NbBi (I41md, No. 109), +1.6% biaxial strain in the (001) plane | PET-MAD-S 1.6 (machine-learned potential) | total energy per atom referenced to zero strain: 8.693 meV/atom | average in-plane stress (tensile positive): 3.722 GPa
GeSi2O6 (C222, No. 21), +3.6% biaxial strain in the (100) plane | r2SCAN | total energy per atom referenced to zero strain: 21.18 meV/atom | average in-plane stress (tensile positive): 6.526 GPa